Computed values

Task: estimate the r2SCAN ΔSCF on r2SCAN+rVV10 geometries result for a C atom (in C9H24HfN3; bonded to 2 H, N and C; one of 3 alike) of the adsorbed product of the step N-H* + Hf(NEtMe)4 → N-Hf(NEtMe)3* + HNEtMe on AlN(10-10), with one NH2 on each top Al and one H on each top N (coverage 1.08 per nm²) (remark: not checked against measurements; the product may have lower forms).
Answer: shift in C 1s core binding energy relative to carbon attached to 2 H, N and another C in Hf(NMeEt)4 gas -1.58 eV, initial-state part of the C 1s shift (relative to C bonded to 2 H, N and C in gaseous Hf(NEtMe)4) -0.46 eV and final-state (screening) part of the C 1s shift (relative to C bonded to 2 H, N and C in gaseous Hf(NEtMe)4) -1.12 eV

Q: What does rev-vdW-DF2 give for RuAl6 (Cmcm) (remark: has imaginary modes)?
A: The formation enthalpy is -0.3 eV atom⁻¹.

Q: What does r2SCAN-D4//PBE0-D3(BJ) give for the gas-phase reaction Si(NMe2)4 + NH3 → Si(NH2)(NMe2)3 + HNMe2 (remark: not checked against measurements)?
A: The ΔrH(298 K) is 6.3 kJ/mol.

Task: estimate the r²SCAN result for one F atom replacing one O atom in amorphous Ga-Zn oxide (Ga:Zn atomic ratio 5:1) (total charge +1, fluoride configuration, F bonded 1.80 Å from one Ga and 1.98 Å from another) (remark: a learned potential made the glass).
Answer: ω_max of the defect (harmonic, host fixed) 592 cm⁻¹ and Bader partial charge on that fluorine -0.78 e

Q: What does harmonic transition-state theory on RPBE//rev-vdW-DF2 give for the reaction CHNC(CH3)NC* + O* → CNC(CH3)NC* + OH* on Rh(111)?
A: The log10 of the forward rate constant in site⁻¹ s⁻¹ at 200 °C and unit coverages is -1.5, the log10 of the forward rate constant in site⁻¹ s⁻¹ at 300 °C and unit coverages is 1.2, the log10 of the forward rate constant in site⁻¹ s⁻¹ at 400 °C and unit coverages is 3.1 and the log10 of the backward rate constant in site⁻¹ s⁻¹ at 300 °C and unit coverages is -1.4.

Task: estimate the rev-vdW-DF2 result for the reaction SiHCl2* → SiHCl* + Cl* on Si-terminated HfSi(210) (axes b < c < a).
Answer: length of the breaking Cl-Si bond in the transition state 2.78 Å, modulus of the imaginary harmonic frequency of the transition structure on a rigid slab 142 cm⁻¹, net Bader charge on the adsorbate in the activated complex -0.92 e and ZPE(TS) − ZPE(reactant state) -0.02 eV

Task: estimate the r²SCAN result for the jump of one host Ni atom into a neighboring Ni vacancy in NiSi (Pnma) (2.64 Å jump with fractional vector -0.5, 0, 0.12) (remark: not checked against measurements).
Answer: migration energy E_m 2.55 eV

Task: estimate the PBEsol result for antipolar o-HfO2 (Pbca) with 6.25% Al cation substitution compensated by 1.56% vacancies on the O sublattice (in-plane cell vectors of the polar phase's (001) plane scaled by -3% biaxial strain, own orientation of lowest energy, one special quasi-random Hf30Al2O63 cell) (remark: not checked against measurements).
Answer: relative energy with respect to the ferroelectric Pca2_1 film -64.6 meV per formula unit